Computed values

Sc4FeCo intermetallic in P4/mmm, No. 123 / r2SCAN meta-GGA / density of states within about 0.2 eV of the Fermi energy: 0.416 states/eV per atom / spin polarisation in the vicinity of the Fermi level: 42.47 % / maximum site-projected spin moment: 1.222 μB
delta′-dititanium nitride in I4_1/amd, No. 141, +2.4% uniaxial strain along [001] / HSE06 hybrid DFT / density of states within about 0.2 eV of the Fermi energy: 0.274 states/eV per atom
TiPt2Al in Fm-3m / HSEsol / density of states within about 0.2 eV of the Fermi energy: 0.591 states/eV per atom / mean carrier speed at the Fermi energy: 5.294 10⁵ m/s
Co3Ni3Pt2 intermetallic in R3m, No. 160 / BEEF-vdW / density of states within about 0.2 eV of the Fermi energy: 1.477 states/eV per atom / spin polarisation in the vicinity of the Fermi level: -78.38 % / maximum site-projected spin moment: 1.938 μB
PdAl2 intermetallic in Fm-3m, No. 225, -0.5% biaxial strain in the (110) plane / r2SCAN-L / density of states within about 0.2 eV of the Fermi energy: 0.390 states/eV per atom / mean carrier speed at the Fermi energy: 10.47 10⁵ m/s / elastic strain energy: 0.322 meV atom⁻¹ / average in-plane normal stress (+ tensile, − compressive): -0.625 GPa
BaRh3Zn2 intermetallic in P6/mmm, No. 191, -1.2% biaxial strain in the (0001) plane / OFR2 (remark: doubtful: the average over energy may be far from the value at the Fermi level itself, and can even change the other way) / density of states within about 0.2 eV of the Fermi energy: 1.098 states/eV per atom
CdAg3 intermetallic in P6_3/mmc, No. 194 / r2SCAN meta-GGA / density of states within about 0.2 eV of the Fermi energy: 0.241 states/eV per atom
Hf2Ti2Al3 intermetallic in P6/mmm, No. 191, +3% uniaxial strain along [1-100], other dimensions held / GGA-PBEsol / density of states within about 0.2 eV of the Fermi energy: 0.516 states/eV per atom / elastic strain energy: 10.77 meV atom⁻¹ / tension-positive uniaxial stress: 6.673 GPa
In5PBi2Sb2 in I-4m2, No. 119 / N12 / density of states within about 0.2 eV of the Fermi energy: 0.061 states/eV per atom
Sr6IrO in P-31m, -0.8% uniaxial strain along [0001] / r2SCAN meta-GGA / density of states within about 0.2 eV of the Fermi energy: 0.621 states/eV per atom / elastic strain energy: 0.453 meV atom⁻¹ / tension-positive uniaxial stress: -0.482 GPa
Ir2Al3 intermetallic in I4/mmm, No. 139 / TM / density of states within about 0.2 eV of the Fermi energy: 0.626 states/eV per atom
VPd3 intermetallic in Pm-3m, No. 221, +3% uniaxial strain along [001] / r2SCAN meta-GGA (remark: doubtful: the cells may be in different spin or electronic states, so their differences needn't come from the stated change) / density of states within about 0.2 eV of the Fermi energy: 1.088 states/eV per atom / mean carrier speed at the Fermi energy: 2.413 10⁵ m/s / spin polarisation in the vicinity of the Fermi level: 75.84 % / maximum site-projected spin moment: 1.684 μB / elastic strain energy: 3.790 meV atom⁻¹ / tension-positive uniaxial stress: 4.747 GPa